{"formula": "Cd₄HgMgS₃Se₃", "sg": "Cm", "xc": "SevenNet-0 (machine-learned potential)", "transverse wave speed cT in a polycrystalline solid [km s⁻¹]": 1.692, "Debye temperature derived from elastic moduli [K]": 187.4}